optB88-vdW on rev-vdW-DF2 geometries run on clean Cu(100) single-crystal surface, ordered monolayer of the thiol C12H10S (R-SH → RS* + ½ H2, R = biphenyl-4-yl), surface density 3.94 molecules per nm², 2 in each cell (remark: this kind of calculation missed its lab check; without the metal adatoms that real thiolates bind; such changes were mostly too negative; noisy by about 0.05 eV) finished: change in work function on coating = -1.31 eV